Computed values

fluorite TiO2 in Fm-3m
functional: WC
remark: doubtful: it includes the strain energy of another functional's geometry
energy relative to the Pbcn structure: 240.2 meV/atom

rutile GeO₂ in P4₂/mnm, rutile-type starting structure
functional: MACE-MPA-0 (machine-learned potential)
energy relative to the Pbcn structure: -34.11 meV/atom